hydroxylated bixbyite In2O3(111), with 3.4 bridging OH per nm², etch step *In + *OH + HCl(g) + H2O(g) → *In-Cl + H2O(g) + H2O(g) (HCl turning OH into H2O, with H2O as the proton's relay), 1.78 nm² cell by HSE06-D3(BJ)//r2SCAN+rVV10 (remark: not checked against measurements) → co-adsorption energy of both molecules before reaction (negative if bound) -1.09 eV, reaction energy (from the separated reactants to the separated products) -1.16 eV, reaction energy (from the separated reactants to the adsorbed products, before desorption) -2.65 eV
hydroxylated wurtzite ZnO(10-10), with 3.0 terminal OH, 3.0 bridging OH and 3.0 H2O per nm², etch step *Zn + *OH + HF(g) + H2O(g) → *Zn-F + H2O(g) + H2O(g) (HF turning OH into H2O, with H2O as the proton's relay), in-plane cell area of 1.34 nm² by r2SCAN+rVV10 (remark: not checked against measurements) → co-adsorption energy of both molecules before reaction (negative if bound) -1.43 eV, reaction energy (from the separated reactants to the separated products) -0.34 eV, reaction energy (from the separated reactants to the adsorbed products, before desorption) -1.50 eV, desorption energy of both gaseous products 1.16 eV
SiO2 (amorphous, free surface OH: 1.4 nm⁻²), etch step (*O)3Si(OH) + H2O(g) + H2O(g) → (*O)2Si(OH)2 + *OH + H2O(g) (H2O breaking the Si-O back bond, with a second H2O as the proton's relay), at the Si atom initially coordinated to four O atoms at 1.62, 1.63, 1.65 and 1.66 Å, breaking the 1.66 Å bond, 1.45 nm² supercell by HSE06-D3(BJ)//r2SCAN+rVV10 (remark: not checked against measurements; one patch of a glass that a learned potential made; one site of one small amorphous model; the surface is metastable, as it has a lower form) → co-adsorption energy of both molecules before reaction (negative if bound) -1.32 eV, reaction energy (from the separated reactants to the separated products) -1.72 eV, reaction energy (from the separated reactants to the adsorbed products, before desorption) -2.18 eV, desorption energy of the gaseous product 0.46 eV
Si0.5Ge0.5(100)-2×1 with one H saturating the dangling bond of each dimer atom, etch step (*Si)Ge(OH)3 + H2O(g) + H2O(g) → *SiH + Ge(OH)4(g) + H2O(g) (H2O breaking the last Ge-Si back bond, with a second H2O as the proton's relay; once the site has reacted with 2 H2O), Ge center with bond distances of 1.78, 1.79 and 1.80 Å to O and 2.40 Å to Si before reaction, 2.40 Å bond cleaved, 1.22 nm² simulation cell by HSE06-D3(BJ)//r2SCAN+rVV10 with a ωB97M-V cluster correction (remark: not checked against measurements; one random arrangement of the alloy) → co-adsorption energy of both molecules before reaction (negative if bound) -0.89 eV
hydrogen-passivated Ge(100)-2×1 surface with one hydrogen atom on each dimer atom, etch step (*Ge)2Ge(OH)2 + H2O(g) + NH3(g) → (*Ge)Ge(OH)3 + *GeH + NH3(g) (H2O breaking the Ge-Ge back bond, with NH3 as the proton's relay; once the site has reacted with 1 H2O), in-plane cell area of 1.28 nm² by HSE06-D3(BJ)//r2SCAN+rVV10 (remark: not checked against measurements) → co-adsorption energy of both molecules before reaction (negative if bound) -1.01 eV, reaction energy (from the separated reactants to the separated products) 0.37 eV, reaction energy (from the separated reactants to the adsorbed products, before desorption) -0.15 eV, desorption energy of the gaseous product 0.52 eV
β-Si3N4(0001) surface with 6.0 NH2 groups and 6.0 NH groups per nm², etch step (*N)2(*NH)GeF + HF(g) + H2O(g) → (*N)2GeF2···*NH2 + H2O(g) (HF adding across the Ge-N back bond (to *NH), with H2O as the proton's relay; Ge in place of the reacting Si atom), in-plane cell area of 1.50 nm² by rev-vdW-DF2//r2SCAN+rVV10 (remark: not checked against measurements; a proton is already shared or passed in the adsorbed state) → co-adsorption energy of both molecules before reaction (negative if bound) -1.29 eV
amorphous Si2N2O surface with 1.7 NH2/nm², 3.4 OH/nm² and 3.4 NH/nm², etch step (*NH)(*O)Si(OH)2 + H2O(g) + H2O(g) → (*NH)Si(OH)3 + *OH + H2O(g) (H2O breaking the Si-O back bond, with a second H2O as the proton's relay; once the site has reacted with 1 H2O), Si center with bond distances of 1.62, 1.63 and 1.66 Å to O and 1.71 Å to N before reaction, 1.66 Å bond cleaved, 1.18 nm² simulation cell by rev-vdW-DF2//r2SCAN+rVV10 (remark: not checked against measurements; one patch of a glass that a learned potential made; one site of one small amorphous model; the surface is metastable, as it has a lower form) → co-adsorption energy of both molecules before reaction (negative if bound) -1.50 eV, reaction energy (from the separated reactants to the separated products, at the best site found) -0.22 eV
GaN(10-10) with each surface Ga terminated by one F and each surface N by one H, etch step *GaF + *N + HF(g) + HF(g) → *GaF-F + *N-H + HF(g) (HF splitting its H-F bond over GaF and N, with a second HF as the proton's relay), in-plane cell area of 0.99 nm² by RPBE//r2SCAN+rVV10 (remark: not checked against measurements) → co-adsorption energy of both molecules before reaction (negative if bound) -0.29 eV, reaction energy (from the separated reactants to the separated products) 0.82 eV, reaction energy (from the separated reactants to the adsorbed products, before desorption) 0.76 eV, desorption energy of the gaseous product 0.06 eV
H-covered Si(111) with one adatom bound to each topmost Si, etch step (*Si)GeH2(OH) + HF(g) + H2O(g) → *SiH + GeH2F(OH)(g) + H2O(g) (HF breaking the last Ge-Si back bond, with H2O as the proton's relay), in-plane cell area of 1.15 nm² by RPBE//r2SCAN+rVV10 (remark: not checked against measurements; the reference surface relaxed to a lower form) → co-adsorption energy of both molecules before reaction (negative if bound) -0.50 eV, reaction energy (from the separated reactants to the separated products) -0.48 eV, reaction energy (from the separated reactants to the adsorbed products, before desorption) -0.39 eV, desorption energy of both gaseous products -0.09 eV
monoclinic-phase ZrO2(001) hydroxylated to 7.5 bridging OH per nm², etch step *Zr + *OH + HF(g) + NH3(g) → *Zr-F + H2O(g) + NH3(g) (HF turning OH into H2O, with NH3 as the proton's relay), in-plane cell area of 1.07 nm² by RPBE//r2SCAN+rVV10 (remark: not checked against measurements) → co-adsorption energy of both molecules before reaction (negative if bound) -0.72 eV, reaction energy (from the separated reactants to the separated products) -0.10 eV